DFT results

* hydroxylated (101) surface of α-cristobalite SiO2, 4.9 OH nm⁻², all single silanols, reaction O-GaEt2* + O3 → O-GaEt(CH2CH2-OOOH)* (oxidant's insertion; following O-H* + GaEt3 → O-GaEt2* + C2H6; the grafted Ga is bonded to one O and one OH of the surface), 1.63 nm² surface cell: ωB97M-V//r2SCAN+rVV10 (remark: not checked against measurements; a higher saddle may lie on the way; a lower path may exist; one determinant describes ozone poorly) transition state energy with respect to the isolated reactants 0.40 eV, reverse reaction barrier 2.86 eV
* monoclinic HfO2 (P21/c), interstitial Ag, charge 0, spin 1/2, about C1 symmetry, nucleus: Hf with 7 O at 2.09 to 2.32 Å and 1 Ag at 2.57 Å, 2.57 Å from the atom with the most spin: HSE06 (remark: this charge is never the stable one) N↑ − N↓ in the atom's Voronoi cell 0.138 electrons, PAW-sphere s spin population of the atom 0.001 electrons, p-orbital spin population in the atom's PAW sphere 0.004 electrons, integrated d spin density inside the atomic PAW sphere 0.125 electrons
* O(2×2)/Ru(0001) surface with hcp-site O at 1/4 ML coverage, Cl atom (bonded to W, and to Ru of the surface) of intact adsorbed WOCl4, at a coverage of 0.99/nm²: r2SCAN ΔSCF on r2SCAN+rVV10 geometries (remark: its lab check passed, but had no case like this; at best metastable, as a reacted form is lower) Cl 2p3/2 core-level binding energy (CLBE, Fermi-level reference, aligned to one measured peak) 198.08 eV
* H-decorated V_O near the interface between the (001) face of monoclinic HfO2 and amorphous SiO2, m-HfO2 side of interface 2, defect-interface separation 0.5 Å: r²SCAN (remark: one site in one model; a metastable level in HSE06; the same calculation in HSE06 missed its lab check) ε(+1/0) − E_VBM (monoclinic HfO2) 3.73 eV, ε(0/-1) − E_VBM (monoclinic HfO2) 3.26 eV